DFT results

crystal	space group	method	energy relative to the composition-weighted average of BeHg₃S₂Te₂ and MgHg₃S₂Te₂ in their R3m forms [meV per atom]
Hg₉BeMg₂S₆Te₆	Cm	HSE12+SOC	-4.692